DFT results

an isolated neutral Te–Cs atom pair (lowest-energy spin-unrestricted solution found) was studied in scalar-relativistic r²SCAN (remark: spin-contaminated, so the true ground state's may differ), where its net unpaired electron count at an internuclear distance of 0.6 Å equals 1 and its net unpaired electron count at an internuclear distance of 0.9 Å equals 1.
Within scalar-relativistic Hartree-Fock, an isolated neutral Zn–In atom pair (lowest-energy spin-unrestricted solution found) (remark: unlike r2SCAN's) is found to have a net unpaired electron count at an internuclear distance of 1.6 Å of 3 and a net unpaired electron count at an internuclear distance of 1.8 Å of 3.
an isolated neutral Kr–Sb atom pair (lowest-energy spin-unrestricted solution found) was studied in scalar-relativistic PBE0 (remark: unlike r2SCAN's), where its net unpaired electron count at an internuclear distance of 0.4 Å equals 1 and its net unpaired electron count at an internuclear distance of 0.5 Å equals 3.
Within scalar-relativistic ωB97M-V, an isolated neutral N–Si atom pair (lowest-energy spin-unrestricted solution found) (remark: unlike r2SCAN's) is found to have a net unpaired electron count at an internuclear distance of 0.1 Å of 1.
Within scalar-relativistic MP2, an isolated neutral Rh–Sb atom pair (lowest-energy spin-unrestricted solution found) (remark: unlike r2SCAN's) is found to have a net unpaired electron count at an internuclear distance of 1.4 Å of 0.00.
Within scalar-relativistic r²SCAN, an isolated neutral Sc–In atom pair (lowest-energy spin-unrestricted solution found) is found to have a net unpaired electron count at an internuclear distance of 0.7 Å of 4, a net unpaired electron count at an internuclear distance of 0.8 Å of 4, a net unpaired electron count at an internuclear distance of 0.9 Å of 4, a net unpaired electron count at an internuclear distance of 1 Å of 4, a net unpaired electron count at an internuclear distance of 1.1 Å of 4 and a net unpaired electron count at an internuclear distance of 1.2 Å of 4.
an isolated neutral B–Hf atom pair (lowest-energy spin-unrestricted solution found) was studied in scalar-relativistic r²SCAN, where its net unpaired electron count at an internuclear distance of 0.15 Å equals 3, its net unpaired electron count at an internuclear distance of 0.2 Å equals 3, its net unpaired electron count at an internuclear distance of 0.25 Å equals 3, its net unpaired electron count at an internuclear distance of 0.3 Å equals 1, its net unpaired electron count at an internuclear distance of 0.35 Å equals 1 and its net unpaired electron count at an internuclear distance of 0.4 Å equals 1.
an isolated neutral In–I atom pair (lowest-energy spin-unrestricted solution found) was studied in scalar-relativistic r²SCAN, where its net unpaired electron count at an internuclear distance of 2.4 Å equals 0.00.
an isolated neutral S–Cs atom pair (lowest-energy spin-unrestricted solution found) was studied in scalar-relativistic MP2 (remark: unlike r2SCAN's), where its net unpaired electron count at an internuclear distance of 0.45 Å equals 3 and its net unpaired electron count at an internuclear distance of 0.6 Å equals 3.
Within scalar-relativistic Hartree-Fock, an isolated neutral S–Te atom pair (lowest-energy spin-unrestricted solution found) (remark: unlike r2SCAN's) is found to have a net unpaired electron count at an internuclear distance of 0.35 Å of 2 and a net unpaired electron count at an internuclear distance of 0.45 Å of 4.
Within scalar-relativistic r²SCAN, an isolated neutral O–Ne atom pair (lowest-energy spin-unrestricted solution found) is found to have a net unpaired electron count at an internuclear distance of 2.2 Å of 2, a net unpaired electron count at an internuclear distance of 2.4 Å of 2 and a net unpaired electron count at an internuclear distance of 2.6 Å of 2.
a pair of neutral Br atoms in vacuum (lowest-energy spin-unrestricted solution found) was studied in scalar-relativistic r²SCAN (remark: spin-contaminated, so the true ground state's may differ), where its net unpaired electron count at an internuclear distance of 0.4 Å equals 0.00.